Compound, Symmetry, Case, Method, Remark, Result
an isolated pair of neutral Zn and Rh atoms, -, "lowest electronic state found, relative to the separate atoms", scalar-relativistic LDA, not checked against measurements, interaction potential at an internuclear distance of 0.3 Å 8489.8 eV; interaction potential at an internuclear distance of 0.35 Å 5696.4 eV; interaction potential at an internuclear distance of 0.4 Å 3943.4 eV; interaction potential at an internuclear distance of 0.45 Å 2834.2 eV; interaction potential at an internuclear distance of 0.5 Å 2065.5 eV; interaction potential at an internuclear distance of 0.6 Å 1074.3 eV
MoO2I2_ads + AlH2_ads → AlH2I_ads + MoO2I_ads over Mo(110), -, -, harmonic transition-state theory on RPBE//rev-vdW-DF2, "no saddle, and the path may rise further", "log10 of the forward rate constant in s⁻¹ at 200 °C, per site at unit coverages -0.5; log10 of the forward rate constant in s⁻¹ at 300 °C, per site at unit coverages 1.6; log10 of the forward rate constant in s⁻¹ at 400 °C, per site at unit coverages 3.2"
gaseous Mn(MeCp), -, name: (methylcyclopentadienyl)manganese, ωB97M-V//ωB97X-D3(BJ), not checked against measurements, vertical electron affinity 0.61 eV; electron affinity E(optimized neutral) − E(optimized anion) 0.76 eV; vertical detachment energy of the anion 1.39 eV
a-InGaO (In:Ga = 1:2), -, "O atom (neighbours Ga at 1.85 Å (which has 3 O), In at 2.11 Å (6 O), Ga at 2.14 Å (6 O), In at 2.27 Å (6 O); 3.99 Å from the defect) at an O vacancy holding one H (charge 0; as H on metal; the missing O was bonded to 1 In and 2 Ga; nearest metals Ga at 1.6 Å, Ga at 1.7 Å, In at 2.9 Å, Ga at 3.1 Å and Ga at 3.2 Å)", LAK on r2SCAN geometries, not checked against measurements; a learned potential made the glass; this form is never the stable one in HSE06, ¹⁷O isotropic hyperfine coupling constant -39.7 MHz; smallest-magnitude ¹⁷O A-tensor principal component -28.5 MHz; ¹⁷O hyperfine principal value (intermediate in magnitude) -28.8 MHz; oxygen-17 principal hyperfine parameter A of largest magnitude -61.8 MHz
pseudomorphic Ru on Ir(100), -, -, r2SCAN+rVV10, -, equi-biaxial in-plane strain referenced to volume-matched fcc (100) (positive = tensile) 1.7 %
amorphous In-Ga-Zn oxide (In:Ga:Zn = 2:1:2), -, "O atom (bonded to 3 In and 1 Zn at 2.05 to 2.32 Å), defect-free, quenched sample 1", LAK on r2SCAN geometries, such values missed their lab check; a learned potential made the glass, nuclear quadrupole coupling constant C_Q of ¹⁷O -2.69 MHz
a-GaZnO (Ga:Zn = 5:1), -, "O atom (bonded to 3 Ga and 1 Zn; 3.27 Å from the defect) at interstitial H (charge -1; as H on metal; nearest metals Ga at 1.6 Å, Ga at 2.4 Å, Ga at 2.9 Å, Ga at 3.0 Å and Zn at 3.1 Å)", DFT-r2SCAN, such values missed their lab check; a learned potential made the glass; usually not the lowest form at this charge, nuclear quadrupole coupling constant C_Q of ¹⁷O 1.49 MHz; quadrupole asymmetry parameter η 0.86
gas-phase dissociation LaMeCl2⁺ → LaCl2⁺ + CH3, -, -, ωB97M-V//ωB97X-D3(BJ), not checked against measurements, reaction energy for dissociation at 0 K 0.57 eV
H-terminated Si0.5Ge0.5(100)-(2×1) (one H per dimer atom), -, "gain peak (mostly the rock of CH3 bonded to N; the higher in wavenumber of 2 such) in the infrared difference spectrum (after less before, reacting groups only, field normal to the surface, 20 cm-1 line width) of the step Si-H* + Hf(NMe2)4 → Si-Hf(NMe2)3* + HNMe2, cell area 1.2 nm²", r2SCAN+rVV10, one random arrangement of the alloy; the product may have lower forms, wave number (harmonic) 1286 1/cm
N on O's site in amorphous In-Ga oxide (In:Ga = 1:1), -, "at an O site originally bonded to In at 2.05 Å, In at 2.06 Å, In at 2.09 Å", DD-PBE0, "a learned potential made the glass; not checked against measurements, and a related check on crystals missed; one site in one model", "V_O filling energy per ½N2 (charge 0 vacant, -1 occupied, εF at the CBM, negative if energy is released) 0.77 eV; V_O filling energy per ½N2 (charge +2 vacant, -1 occupied, εF at the CBM, negative if energy is released) -1.29 eV"
polar orthorhombic (Pca21) Hf0.5Zr0.5O2 with Ca on 3.12% of the cation sites and compensating vacancies on 1.56% of the O sites, -, "(001) film at -3% biaxial strain, one quasi-random Zr16Hf15CaO63 cell, lowest unconstrained path found for polarization reversal in 32 formula units", r2SCAN+rVV10, not checked against measurements; the path passes a structure below both polar states, activation barrier for ferroelectric switching 26.1 meV per formula unit
gaseous Ti(NH2)3(NMe2)⁺, -, "doublet, cation of: triamido(dimethylamido)titanium", ωB97X-D3(BJ), -, min. Ti-N distance (centre to ligand) 1.851 Å; center-to-ligand d_max(Ti–N) 2.103 Å; smallest N–Ti–N valence angle 102 deg; ∠(N–Ti–N)_max 115 deg
free pair of neutral sodium and nickel atoms, -, "collision: head-on, energy: CM frame, electronic state: lowest found", scalar-relativistic Hartree-Fock, not checked against measurements, distance of closest approach at 3 eV 1.913 Å; distance of closest approach at 10 eV 1.406 Å; distance of closest approach at 30 eV 1.119 Å; distance of closest approach at 100 eV 0.859 Å; distance of closest approach at 300 eV 0.627 Å; distance of closest approach at 1000 eV 0.4214 Å
amorphous Ga-Zn oxide (Ga:Zn = 1:5), -, "O vacancy holding one H (charge 0; as H on metal; the missing O was bonded to 4 Zn; nearest metals Zn at 1.8 Å, Zn at 1.8 Å, Zn at 2.2 Å, Zn at 2.7 Å and Zn at 3.3 Å)", DFT-r2SCAN, not checked against measurements; a learned potential made the glass; it may ionize in a larger cell; this form is never the stable one in HSE06, "overall ESR hyperfine broadening from In, Ga and H nuclei (standard deviation σ) 4.3 mT; square root of the second central moment of the full EPR spectrum due to In, Ga and H hyperfine interactions without the nucleus contributing most 1.0 mT; spin participation number divided by the number of atoms in the cell (N ≈ 150) 0.055"
reaction Hf(HN(CH3)2)N* → HfN* + HN(CH3)2* on Hf/N-terminated HfN(100), -, -, harmonic transition-state theory on optB88-vdW//rev-vdW-DF2, the same calculation in rev-vdW-DF2 missed its lab check on barriers; the program warned about an electronic state, "log10(kf/s⁻¹) at 200 °C 4.9; log10(kf/s⁻¹) at 300 °C 6.2; log10(kf/s⁻¹) at 400 °C 7.1; log10 of the reverse rate constant in s⁻¹ at 300 °C, per site at unit coverages 7.0"
the aqueous oxidation of the Si-P bond of SiH2(OH)-PH2 (a cluster model of phosphorus-doped silicon) by HO2⁻, -, "3 further explicit waters, etchant at 1 mol/L, multistep oxidation", r2SCAN-D4/SMD//B3LYP-D4, this method missed its lab check, largest free energy barrier at 25 °C measured from the reactants or any preceding minimum 36.8 kJ/mol; base-10 logarithm of the per-bond Eyring rate in s⁻¹ at 25 °C and an etchant concentration of 1 mol L⁻¹ 6.3
CH3CHOH* on Ru(0001) at an EtCp precoverage of 1.9 nm⁻², -, surface cell area 1.59 nm², RPBE//rev-vdW-DF2, the same calculation in rev-vdW-DF2 missed its lab check on clean surfaces, "formation energy relative to CH4(g), H2O(g) and H2(g) 2.70 eV"
step IrCl* + H* → Ir* + HCl* on the Al/Ir-terminated IrAl(110) surface, -, -, optB88-vdW//rev-vdW-DF2, the same calculation in rev-vdW-DF2 missed its lab check, energy barrier measured from the isolated adsorbed reactants 1.97 eV
the reaction Al(CH3)3I* → Al(CH3)2I* + CH3* on Al-terminated Al3Ta(110), -, -, RPBE//rev-vdW-DF2, this method puts whole depositions too far uphill, "surface reaction energy ΔE, each adsorbate in its own cell -0.39 eV"
amorphous Si3N4 with 4.3 NH2 and 4.3 NH per 100 Å² of surface, -, "reaction N-[C2H6ClSi]* + MoO2Cl2 → N-MoOCl2(O[C2H6ClSi])* at a full inhibitor layer of dichlorodimethylsilane (bound by SiMe2Cl2 + H* → SiC2H6Cl* + HCl; 2.6 per nm²), less one molecule per cell,, lateral cell area 1.16 nm², under 10 Pa of gas", transition-state theory on HSE06-D3(BJ)//r2SCAN+rVV10, not checked against measurements; its edge-sharing tetrahedra may be unusually reactive; one patch of a glass that a learned potential made; the slab has a lower form; with estimated vibrations, "log10 of the first-order rate constant for reaction of the adsorbed species, in s⁻¹, at 400 °C -8.5"
Co deposition on an Co(0001) substrate by thermal ALD with sequential exposures to CoCl2 and then H2O, -, "doses: 10 Pa for 2 s then 100 Pa for 10 s, with 5 s purges", a mean-field microkinetic model on rev-vdW-DF2 (worse than guessing on published processes), "this model missed its lab check; growth may be false or begin too cold, as the functionals may put it too far downhill; may miss an oxide, with no Hubbard U; no growth of Co; that may be false, as this functional puts deposition too far uphill; growth may be false, as a reactant would probably just condense", "net GPC (Co, 100 °C) 0.00 atoms/nm²"
NiCl2 (10-14) with one NiCl2 unit added, -, "reaction Ni(CH3)* + Cl* → NiCl(CH3)(g) at the added Ni atom (originally bonded to 4 Cl), 1.44 nm² surface cell", RPBE//r2SCAN+rVV10, not checked against measurements; another spin state is close in energy, ΔE_des of the etch product 0.96 eV
ZnTe, "F-43m, No. 216", (111) intrinsic stacking fault, PBEsol on r2SCAN geometries, -, "electron potential-energy step across the fault, towards the cation face -0.022 eV"
amorphous phase of In-Ga-Zn-O with 5:1:6 cation stoichiometry, -, "In atom (bonded to 4 O at 2.05 to 2.10 Å), quenched structure 2, no defects", DFT-r2SCAN, "such values missed their lab check, which had only other elements; a learned potential made the glass", quadrupole coupling constant C_Q of ¹¹⁵In 157 MHz; quadrupole asymmetry parameter η 0.81
one Cr atom on freestanding graphene with a single C vacancy surrounded by 3 substitutional N atoms in place of its rim atoms, -, "adsorbed state, 71-atom supercell of the sheet", r2SCAN+rVV10, -, φ on the metal-atom side 3.31 eV
MgO, -, "H_{O} defect, q = +1", DFT-PBEsol, -, H self-force constant (same in all directions) 3.3 eV/Å²
rhombohedral (R3m) InGaZnO4 in which 6.25% of the Ga is replaced by Ge ([Ge] = 7.7×10²⁰ cm⁻³), -, "crystalline, separate Ga and Zn layers, periodic dopants (q = 0), undoped r2SCAN cell, w/o SOC", DFT-r2SCAN, not checked against measurements, height of the Fermi level above the conduction band bottom 1.004 eV
W(110) (clean surface), -, "reaction Hf(NMe2)4 → C8H23HfN4* + H* (by C-H scission; Hf(NMe2)4 = tetrakis(dimethylamido)hafnium) at a full inhibitor layer of hexafluoroacetylacetone (enol) (bound by Hhfac → C5HO2F6* + ½ H2; 2.0 per nm²), lateral cell area 1.48 nm², under 10 Pa of gas", transition-state theory on optB88-vdW//r2SCAN+rVV10, "not checked against measurements; a product has no bond to the surface, and might desorb; the inhibitors move aside, over an unknown barrier; with estimated vibrations", log10 of the reverse rate constant in s⁻¹ at 250 °C 3.8
Ru(acac)3 adsorbed on Ru/Si-terminated CsCl-type RuSi(110), -, acac: acetylacetonate, r2SCAN+rVV10//rev-vdW-DF2, the same calculation in rev-vdW-DF2 missed its lab check, "adsorption energy, with more negative values meaning stronger binding -1.40 eV; formation energy w.r.t. Ru(s) + CH4(g) + H2O(g) + H2(g) 17.52 eV"
gaseous NbFCl4, -, name: tetrachlorofluoroniobium, r2SCAN-D4//ωB97X-D3(BJ), not checked against measurements, vertical ionisation energy (VIE) 10.95 eV; AIE 10.23 eV; vertical electron affinity 2.17 eV; electron affinity E(optimized neutral) − E(optimized anion) 2.93 eV; vertical detachment energy of the anion 3.11 eV
polar orthorhombic (Pca21) ZrO2 with Ba on 9.38% of the cation sites and compensating vacancies on 4.69% of the O sites, -, "stress-free, one quasi-random Zr29Ba3O61 cell, lowest unconstrained path found for polarization reversal in 32 formula units", HSE06 on r2SCAN+rVV10 geometries, not checked against measurements; the polar phase is strongly distorted; the saddle is unconfirmed, activation barrier for ferroelectric switching 28.7 meV per formula unit
Mg2Ga, "P-62c, No. 190", after r2SCAN structural relaxation, HSE06 + Boltzmann transport with a constant mean free path, the same calculation in r2SCAN missed its lab check, apparent carrier concentration from the magnitude of the mean Hall coefficient at 295 K 9.44 ×10²² cm⁻³; Hall mobility at 295 K normalized to a 1 nm mean free path 0.299 cm²/Vs